Simulation summary

Within r²SCAN+D4, K$_2$HgO$_2$ in I4/mmm, #139 is found to have a calculated energy band gap of 2.5 eV.